Calculated properties

| formula | symmetry | system | functional | remark | result |
|---|---|---|---|---|---|
| K3Ta2BiO9 | P-3m1 | Zr-for-Ta substitution, 1 in 4 | DFT (LDA) | doubtful | total spin magnetic moment of the cell 0.080 μ_B; largest local spin magnetic moment μ_spin 0.012 μ_B |
| half-Heusler TiPtGe | F-43m | Mo substituting for Ge, 1 in 8 | DFT-PBEsol | - | total spin magnetic moment of the cell 2 μ_B; largest local spin magnetic moment μ_spin 0.860 μ_B |
| Mg2TaN3 | C2/m | Mo-for-Ta substitution, 1 in 6 | optB86b-vdW | doubtful: the moment doesn't fit the electron count, so bands are partly filled on this k-mesh | total spin magnetic moment of the cell 0.619 μ_B; largest local spin magnetic moment μ_spin 0.379 μ_B |
| In3AlN4 | Pm | Hg substituting for Al (site 1 of 2), 1 in 4 | DFT-HSE06 | - | total spin magnetic moment of the cell 1 μ_B; largest local spin magnetic moment μ_spin 0.330 μ_B |
| Mn2CoAl | F-43m | Hf substituting for Mn (next to 4 Co and 4 Mn), 1 in 16 | DFT-PBEsol | doubtful | total spin magnetic moment of the cell 13.09 μ_B; largest local spin magnetic moment μ_spin 2.490 μ_B |
| Rb2CdSe2O6 | R-3m | As-for-O substitution, 1 in 24 | r2SCAN+D4 | - | total spin magnetic moment of the cell 1 μ_B; largest local spin magnetic moment μ_spin 0.406 μ_B |
| Ag2PbMnCl6 | R-3 | neutral Ag vacancy, 30-atom cell | DFT-PBEsol | - | total spin magnetic moment of the cell 14 μ_B; largest local spin magnetic moment μ_spin 4.326 μ_B |
| cinnabar-type HgSe | - | Mn-for-Hg substitution, 1 in 12 | rVV10+U | - | total spin magnetic moment of the cell 5 μ_B; largest local spin magnetic moment μ_spin 4.524 μ_B |
| Cd5S3Se2 | C2 | Cu-for-Cd substitution (site 1 of 3), 1 in 15 | DFT-r2SCAN | - | total spin magnetic moment of the cell 1 μ_B; largest local spin magnetic moment μ_spin 0.380 μ_B |
| CoOsF6 | R-3 | Au-for-Co substitution, 1 in 4 | PBEsol+U | - | total spin magnetic moment of the cell 18 μ_B; largest local spin magnetic moment μ_spin 2.811 μ_B |
| MgHgS2 | Cm | Au substituting for Mg (site 2 of 2), 1 in 8 | DFT-r2SCAN | - | total spin magnetic moment of the cell 1 μ_B; largest local spin magnetic moment μ_spin 0.258 μ_B |
| TlCu2InCl6 | R-3 | neutral antisite Cl on the In sublattice, 40-atom cell | DFT-PBEsol | doubtful: the moment doesn't fit the electron count, so bands are partly filled on this k-mesh | total spin magnetic moment of the cell 0.999 μ_B; largest local spin magnetic moment μ_spin 0.196 μ_B |
| SrYCr2O8 | I-4m2 | Mn substituting for Cr (site 2 of 2), 1 in 6 | HISS | - | total spin magnetic moment of the cell 4 μ_B; largest local spin magnetic moment μ_spin 1.724 μ_B |
| Lu2Ti2O7 | C2/m | Ca-for-Lu substitution, 1 in 6 | DFT-r2SCAN | doubtful: the moment doesn't fit the electron count, so bands are partly filled on this k-mesh | total spin magnetic moment of the cell 0.883 μ_B; largest local spin magnetic moment μ_spin 0.076 μ_B |
| SnGe11Si2 | Cm | neutral Ge vacancy (site 9 of 11), 42-atom cell | DFT (LDA) | - | total spin magnetic moment of the cell 0.000 μ_B; largest local spin magnetic moment μ_spin 0.000 μ_B |
| Li2CoGeS4 | Pc | Al substituting for Co, 1 in 4 | DFT-r2SCAN | - | total spin magnetic moment of the cell 8 μ_B; largest local spin magnetic moment μ_spin 2.361 μ_B |
| Rb3LuP2O8 | P-3m1 | neutral Rb vacancy (7-fold site), 42-atom cell | r2SCAN+D4 | - | total spin magnetic moment of the cell 1 μ_B; largest local spin magnetic moment μ_spin 0.096 μ_B |
| B6P2AsSb3 | P3m1 | neutral B vacancy (next to 3 As and 1 Sb), 48-atom cell | optB86b-vdW | doubtful | total spin magnetic moment of the cell 0.123 μ_B; largest local spin magnetic moment μ_spin 0.010 μ_B |
| YAlO3 | Pnma | Sn-for-Al substitution, 1 in 8 | DFT-PBEsol | - | total spin magnetic moment of the cell 1 μ_B; largest local spin magnetic moment μ_spin 0.224 μ_B |
| hexagonal LiO | P63/mmc | As substituting for O, 2.78% As | HSEsol | - | total spin magnetic moment of the cell 1 μ_B; largest local spin magnetic moment μ_spin 0.345 μ_B |
| Na2CdGeSe4 | I-4 | neutral antisite Na on the Cd sublattice, 32-atom cell | SCAN+rVV10 | - | total spin magnetic moment of the cell 1 μ_B; largest local spin magnetic moment μ_spin 0.067 μ_B |
| In2Al5GeSb6 | P1 | close pair | DFT-PBEsol | doubtful | total spin magnetic moment of the cell 0.221 μ_B; largest local spin magnetic moment μ_spin 0.040 μ_B; pair interaction energy (negative = attractive) 0.090 eV |
| BaZnOS | P3m1 | N-for-O substitution, 1 in 9 | DFT-HSE06 | - | total spin magnetic moment of the cell 1 μ_B; largest local spin magnetic moment μ_spin 0.584 μ_B |
| rocksalt ZnO | Fm-3m | vanadium-for-Zn substitution, 3.7% V | PBEsol+U | - | total spin magnetic moment of the cell 2.926 μ_B; largest local spin magnetic moment μ_spin 2.643 μ_B |
| 6H-ZnS | - | Pt-for-Zn substitution (site 1 of 3), 4.17% Pt | DFT-r2SCAN | doubtful: the moment doesn't fit the electron count, so bands are partly filled on this k-mesh | total spin magnetic moment of the cell 1.778 μ_B; largest local spin magnetic moment μ_spin 0.762 μ_B |
| MnWN2 | P6_3/mmc | Sn-for-W substitution, 1 in 8 | DFT-PBEsol | doubtful | total spin magnetic moment of the cell 17.66 μ_B |
| Cu2ZnSiS2Se2 | C2 | Mn substituting for Cu, 1 in 8 | DFT-r2SCAN | doubtful: the moment doesn't fit the electron count, so bands are partly filled on this k-mesh | total spin magnetic moment of the cell 4.11 μ_B; largest local spin magnetic moment μ_spin 3.780 μ_B |
| Ca2NiTe4O10Cl2 | P-1 | neutral Cl vacancy, 38-atom cell | DFT-r2SCAN | - | total spin magnetic moment of the cell 3 μ_B; largest local spin magnetic moment μ_spin 1.640 μ_B |
| InGaSSe | R3m | neutral In vacancy (next to 1 Ga and 3 S), 32-atom cell | rVV10 | doubtful | total spin magnetic moment of the cell 0.273 μ_B; largest local spin magnetic moment μ_spin 0.045 μ_B |
| BaSrTe2 | P4/mmm | neutral Ba vacancy, 32-atom cell | DFT-PBEsol | doubtful: the moment doesn't fit the electron count, so bands are partly filled on this k-mesh | total spin magnetic moment of the cell 1.701 μ_B; largest local spin magnetic moment μ_spin 0.111 μ_B |
| Ba2CuF6 | Cmce | neutral F vacancy (12-fold site), 36-atom cell | DFT-PBEsol | - | total spin magnetic moment of the cell 3 μ_B; largest local spin magnetic moment μ_spin 0.586 μ_B |
| NaBa3BiO6 | R-3c | F-for-O substitution, 1 in 24 | DFT-PBEsol | - | total spin magnetic moment of the cell 1 μ_B; largest local spin magnetic moment μ_spin 0.167 μ_B |